First-principles data

amorphous HfO2 with 6.7 F per nm², inhibitor layer of butanethiol (bound by BuSH + F* → C4H9S* + HF), 1.19 nm² cell | ωB97M-V//r²SCAN+rVV10 (remark: r2SCAN+rVV10 missed its lab check on layers' densities and losses; one patch of a glass that a learned potential made; sensitive to the site; the slab has a lower form; this layer may not form) | reaction energy per added molecule (from 0 to 0.8 per nm²): 0.00 eV | reaction energy per added molecule (from 0.8 to 1.7 per nm²): 0.21 eV | reaction energy per added molecule (from 1.7 to 2.5 per nm²): 0.13 eV | reaction energy per added molecule (from 2.5 to 3.3 per nm²): 0.56 eV
bare TiN(100), inhibitor layer of trimethoxy(phenyl)silane (bound by SiPh(OMe)3 → SiC8H11O2* + CH3O*), 1.78 nm² cell | optB88-vdW//r²SCAN+rVV10 (remark: r2SCAN+rVV10 missed its lab check on layers' densities and losses; the full layer's count is a toss-up) | reaction energy per added molecule (from 0.6 to 1.1 per nm²): -2.13 eV | reaction energy per added molecule (from 1.1 to 1.7 per nm²): -1.75 eV
methylated amorphous SiO2 (a model of SiOCH), with 2.8 Si-CH3 and 1.4 OH per nm², inhibitor layer of (dimethylamino)dimethyl(octyl)silane (bound by SiMe2(nOct)(NMe2) + H* → SiC10H23* + C2H7N), 1.45 nm² cell | rev-vdW-DF2//r²SCAN+rVV10 (remark: r2SCAN+rVV10 missed its lab check on layers' densities and losses; one more molecule would fit; one patch of a glass that a learned potential made; the slab may have a lower form) | reaction energy per added molecule (from 0 to 0.7 per nm²): -1.21 eV | reaction energy per added molecule (from 0.7 to 1.4 per nm²): -0.12 eV
bare (101)-oriented anatase TiO$_2$ substrate, ordered monolayer of the phosphonic acid C11H25O3P (R-PO(OH)2 → RPO3H* + H*, R = undecyl, H* on a surface anion) | optB88-vdW on rev-vdW-DF2 geometries (remark: not checked against measurements; a small difference, which magnifies errors; at one density or more, protons moved, so the layer isn't quite the equation's product) | reaction energy per added molecule (on going from 3.45 to 5.17 per nm², negative if favourable): -2.8 eV
Mo(110)-(2×1)-O (0.5 ML, threefold hollow sites), inhibitor layer of (dimethylamino)trimethylsilane (bound by SiMe3(NMe2) → SiC3H9* + C2H6N*), 1.82 nm² supercell | optB88-vdW//r²SCAN+rVV10 (remark: r2SCAN+rVV10 missed its lab check on layers' densities and losses; sensitive to the site) | reaction energy per added molecule (from 0 to 0.6 per nm²): -2.10 eV | reaction energy per added molecule (from 0.6 to 1.1 per nm²): -2.09 eV | reaction energy per added molecule (from 1.1 to 1.7 per nm²): -0.61 eV
clean ruthenium (0001) surface, ordered monolayer of the sulfonic acid C12H26O3S (R-SO3H → RSO3* + ½ H2, R = dodecyl) | BEEF-vdW on rev-vdW-DF2 geometries (remark: not checked against measurements; a small difference, which magnifies errors) | reaction energy per added molecule (on going from 3.17 to 3.97 per nm², negative if favourable): -2.7 eV | reaction energy per added molecule (on going from 3.97 to 4.54 per nm², negative if favourable): -1.1 eV
amorphous Ta2O5 with 4.7 OH per nm², inhibitor layer of butanethiol (bound by BuSH + OH* → C4H9S* + H2O), 1.27 nm² cell | rev-vdW-DF2//r²SCAN+rVV10 (remark: r2SCAN+rVV10 missed its lab check on layers' densities and losses; one patch of a glass that a learned potential made; the full layer is unfavourable at 200 °C and 100 Pa; the slab has a lower form) | reaction energy per added molecule (from 2.4 to 3.1 per nm²): -0.05 eV | reaction energy per added molecule (from 3.1 to 3.9 per nm²): 0.43 eV
bare W(110), inhibitor layer of trichloro(propyl)silane (bound by Si(nPr)Cl3 → SiC3H7* + 3 Cl*), 1.48 nm² cell | rev-vdW-DF2//r²SCAN+rVV10 (remark: r2SCAN+rVV10 missed its lab check on layers' densities and losses) | reaction energy per added molecule (from 0 to 0.7 per nm²): -4.98 eV | reaction energy per added molecule (from 0.7 to 1.3 per nm²): -4.72 eV
bare monoclinic WO3(001), ordered monolayer of the thiol C2H6S (R-SH → RS* + H*, R = ethyl, H* on a surface anion) | optB88-vdW on rev-vdW-DF2 geometries (remark: not checked against measurements; a small difference, which magnifies errors; at one density or more, protons moved, so the layer isn't quite the equation's product) | reaction energy per added molecule (on going from 1.84 to 3.69 per nm², negative if favourable): -1.3 eV
pristine Cu$_2$O(111), ordered monolayer of the thiol C4H10S (R-SH → RS* + H*, R = butyl, H* on a surface anion) | optB88-vdW on rev-vdW-DF2 geometries (remark: not checked against measurements; a non-stoichiometric surface may be more stable; a small difference, which magnifies errors; at one density or more, the molecules pull a cation off the surface, and may etch it; at one density or more, includes a rearrangement of the surface) | reaction energy per added molecule (on going from 3.23 to 4.84 per nm², negative if favourable): -2.0 eV
a-Al$_2$O$_3$ slab with 7.2 surface OH per nm², inhibitor layer of tris(dimethylamino)(methyl)silane (bound by SiMe(NMe2)3 + H* → SiC5H15N2* + C2H7N), 1.11 nm² supercell | ωB97M-V//r²SCAN+rVV10 (remark: r2SCAN+rVV10 missed its lab check on layers' densities and losses; one patch of a glass that a learned potential made; the full layer is bonded otherwise than a lone molecule; the slab has a lower form) | reaction energy per added molecule (from 0.9 to 1.8 per nm²): -1.45 eV | reaction energy per added molecule (from 1.8 to 2.7 per nm²): -0.56 eV
pristine Cu(111), inhibitor layer of 1-hexene (bound by BuCHCH2 → C6H11* + ½ H2), 1.48 nm² supercell | optB88-vdW//r²SCAN+rVV10 (remark: r2SCAN+rVV10 missed its lab check on layers' densities and losses) | reaction energy per added molecule (from 0 to 0.7 per nm²): -0.07 eV | reaction energy per added molecule (from 0.7 to 1.3 per nm²): -0.10 eV | reaction energy per added molecule (from 1.3 to 2 per nm²): -0.14 eV
Si(111), with one H on each top Si atom, ordered monolayer of the alkene C20H40 (Si-H* + R-CH=CH2 → Si-CH2CH2R*, R = octadecyl) | r²SCAN+rVV10 on rev-vdW-DF2 geometries (remark: not checked against measurements; a small difference, which magnifies errors) | reaction energy per added molecule (on going from 3.13 to 3.91 per nm², negative if favourable): -3.5 eV | reaction energy per added molecule (on going from 3.91 to 5.21 per nm², negative if favourable): 0.1 eV
β-Si3N4(0001) with 6.0 OH and 6.0 NH per nm², inhibitor layer of trimethoxy(propyl)silane (bound by Si(nPr)(OMe)3 + H* → SiC5H13O2* + CH4O), 1.50 nm² cell | HSE06-D3(BJ)//r²SCAN+rVV10 (remark: r2SCAN+rVV10 missed its lab check on layers' densities and losses; the slab has a lower form; this layer may not form) | reaction energy per added molecule (from 0 to 0.7 per nm²): -0.93 eV | reaction energy per added molecule (from 0.7 to 1.3 per nm²): -0.94 eV | reaction energy per added molecule (from 1.3 to 2 per nm²): -0.91 eV | reaction energy per added molecule (from 2 to 2.7 per nm²): 0.14 eV
bare wurtzite ZnO(10-10), ordered monolayer of the phosphonic acid C4H11O3P (R-PO(OH)2 → RPO3H* + H*, R = butyl, H* on a surface anion) | BEEF-vdW on rev-vdW-DF2 geometries (remark: not checked against measurements; a small difference, which magnifies errors; at one density or more, protons moved, so the layer isn't quite the equation's product) | reaction energy per added molecule (on going from 2.39 to 2.98 per nm², negative if favourable): -3.3 eV